First-principles data

Cu interstitial inside the layer of free-standing monolayer 2H-MoSe2 was studied in hybrid DFT (HSE06) (remark: the same atoms are lower as another defect; not checked against measurements), where its binding energy of the free neutral atom to the sheet (positive if bound) equals -1.87 eV.